Computed values

Compound	Symmetry	System	Theory	Remark	Result
monoclinic HfO2	P21/c	B on Hf's site, charge 0, spin 1/2, about C1 symmetry, nucleus: Hf with 7 O at 2.03 to 2.20 Å, 2.18 Å from the atom with the most spin	r2SCAN on HSE06 geometries	the isotropic part lacks core polarization	isotropic component of the ¹⁷⁷Hf hyperfine tensor -21.3 MHz; ¹⁷⁷Hf dipolar HFC A_dip (A∥ = A_iso + 2A_dip) -0.70 MHz
non-crystalline SiO2 with 4.1 surface OH groups per square nanometer	-	RuO4 adsorbed on a full inhibitor layer of trimethoxy(phenyl)silane (bound by SiPh(OMe)3 + H* → SiC8H11O2* + CH4O; 2.1 per nm²), 1.45 nm² cell	rev-vdW-DF2//r2SCAN+rVV10	not checked against measurements; one patch of a glass that a learned potential made; the slab has a lower form	energy change on adsorption of the intact molecule (negative if bound) -0.41 eV